## Pd5Al3 (Pbam), -3% biaxial strain in the (010) plane
PET-OMat-S (machine-learned potential) results
energy relative to the unstrained structure: 20.99 meV/atom
average in-plane stress (tensile positive): -7.962 GPa